DFT results

| crystal | space group | method | remark | enthalpy of mixing ΔH$_{mix}$ from the P$\bar{4}$ end members GeSi$_3$O$_8$ and CSi$_3$O$_8$ [meV/atom] |
|---|---|---|---|---|
| GeCSi$_6$O$_{16}$ | P$\bar{4}$, #81 | vdW-DF-cx | doubtful: it includes the strain energy of another functional's geometry | -1.176 |